r²SCAN predicts that YScO2S (P4mm) has a max. phonon frequency of 721 1/cm, a highest zone-centre LO frequency of 652 1/cm, a mean phonon frequency of 312 1/cm, a Debye temperature from the first moment of the phonon density of states of 599 K, a maximum phonon gap of 8 1/cm and a zero-point energy correction of 58.1 meV/atom. r2SCAN+U predicts that CuMn2CrO6 (P1) (remark: may be too low, without LO-TO splitting) has a max. phonon frequency of 643 1/cm. r²SCAN gives LiP (P21/c) a max. phonon frequency of 436 1/cm, a highest zone-centre LO frequency of 432 1/cm, a mean phonon frequency of 264 1/cm, a Debye temperature from the first moment of the phonon density of states of 506 K, a maximum phonon gap of 0 1/cm and a zero-point energy correction of 49.1 meV/atom. r²SCAN predicts that LiInP2O7 (P21) has a max. phonon frequency of 1247 1/cm, a highest zone-centre LO frequency of 1247 1/cm, a mean phonon frequency of 498 1/cm, a Debye temperature from the first moment of the phonon density of states of 955 K, a maximum phonon gap of 168 1/cm and a zero-point energy correction of 92.6 meV/atom.